{"formula": "Nb2S", "sg": "P4/nmm", "xc": "r²SCAN+rVV10", "bare conduction-electron plasma energy Ep [eV]": 3.68, "smallest principal value of unscreened ħω_p [eV]": 2.24, "lowest plasmon energy [eV]": 22.27, "LSPR quality factor −ε′/ε″ (λ = 633 nm)": 0.04, "αs (opaque sample) [%]": 41, "daylight transmission at 10 nm thickness [%]": 25}
{"formula": "Ti5Mo4Zn", "sg": "P4/mmm", "xc": "DFT-r2SCAN", "bare conduction-electron plasma energy Ep [eV]": 5.35, "smallest principal value of unscreened ħω_p [eV]": 3.55, "lowest plasmon energy [eV]": 11.34, "LSPR quality factor −ε′/ε″ (λ = 633 nm)": 0.02, "αs (opaque sample) [%]": 35, "daylight transmission at 10 nm thickness [%]": 23}
{"formula": "SrNi3Zn6", "sg": "R3m", "xc": "DFT-r2SCAN", "bare conduction-electron plasma energy Ep [eV]": 3.49, "smallest principal value of unscreened ħω_p [eV]": 3.22, "lowest plasmon energy [eV]": 11.92, "LSPR quality factor −ε′/ε″ (λ = 633 nm)": 0.33, "αs (opaque sample) [%]": 36, "daylight transmission at 10 nm thickness [%]": 25}
{"formula": "Ti2CoRh", "sg": "Fm-3m", "xc": "DFT-r2SCAN", "bare conduction-electron plasma energy Ep [eV]": 4.16, "lowest plasmon energy [eV]": 12.61, "αs (opaque sample) [%]": 46, "daylight transmission at 10 nm thickness [%]": 20, "average interband dielectric loss factor ε″ over the 800–2500 nm band": 32}
{"formula": "Sr2AgAu6Si", "sg": "C2/m", "xc": "DFT-r2SCAN", "bare conduction-electron plasma energy Ep [eV]": 4.04, "smallest principal value of unscreened ħω_p [eV]": 3.12, "LSPR quality factor −ε′/ε″ (λ = 633 nm)": 0.66, "αs (opaque sample) [%]": 35, "daylight transmission at 10 nm thickness [%]": 34, "hyperbolic bandwidth [eV]": 0.00}
{"formula": "YMgPd4Zn2", "sg": "R-3m", "xc": "DFT-r2SCAN", "bare conduction-electron plasma energy Ep [eV]": 5.91, "smallest principal value of unscreened ħω_p [eV]": 4.52, "lowest plasmon energy [eV]": 10.81, "LSPR quality factor −ε′/ε″ (λ = 633 nm)": 0.93, "αs (opaque sample) [%]": 31, "daylight transmission at 10 nm thickness [%]": 41}
{"formula": "Sc6SnSb5", "sg": "C2/m", "xc": "r²SCAN+rVV10", "bare conduction-electron plasma energy Ep [eV]": 2.97, "lowest plasmon energy [eV]": 15.49, "αs (opaque sample) [%]": 54, "daylight transmission at 10 nm thickness [%]": 32, "hyperbolic bandwidth [eV]": 0.00, "average interband dielectric loss factor ε″ over the 800–2500 nm band": 19}
{"formula": "AcPd3Au2", "sg": "P6/mmm", "xc": "DFT-r2SCAN", "bare conduction-electron plasma energy Ep [eV]": 4.28, "smallest principal value of unscreened ħω_p [eV]": 3.26, "lowest plasmon energy [eV]": 8.63, "LSPR quality factor −ε′/ε″ (λ = 633 nm)": 0.02, "αs (opaque sample) [%]": 43, "daylight transmission at 10 nm thickness [%]": 25}